We ran LAK on r2SCAN geometries on an O atom (bonded to 4 In at 2.18 to 2.28 Å) in In2O3 in the amorphous state (quenched sample no. 2, free of defects) (remark: such values missed their lab check; a learned potential made the glass) and found that its ¹⁷O quadrupole coupling C_Q (eQV_zz/h) is 0.96 MHz.

We ran LAK on r2SCAN geometries on an O atom (bonded to 1 Ga and 3 Zn; 3.89 Å from the defect) at an O vacancy (charge +2; the missing O was bonded to 2 In and 1 Zn; nearest metals In at 2.2 Å, Zn at 2.5 Å, Ga at 2.9 Å, In at 3.4 Å and Zn at 3.5 Å) in a-InGaZnO4 (cooling rate 3 K/ps) (remark: such values missed their lab check; a learned potential made the glass) and found that its ¹⁷O quadrupole coupling C_Q (eQV_zz/h) is -3.14 MHz.